Ba2Pt3InSn4 (P-4m2) | r2SCAN | occupation n_5p per In atom: 2.2 | In 5p-band center vs. EF (occupied states): -3.73 eV | occupation n_5s per Sn atom: 1.5 | Sn 5s-band center vs. EF (occupied states): -7.51 eV | occupation n_5p per Sn atom: 2.9 | Sn 5p-band center vs. EF (occupied states): -2.97 eV
Sc3SeI4Br3 (P3m1) | r2SCAN+rVV10 | occupation n_3d per Sc atom: 1.6 | occupation n_4p per Se atom: 4.6 | barycentre of the filled part of the Se 4p band referenced to the valence band edge Ev: -1.61 eV | occupation n_5p per I atom: 5.3 | barycentre of the filled part of the I 5p band referenced to the valence band edge Ev: -1.84 eV | occupation n_4p per Br atom: 5.4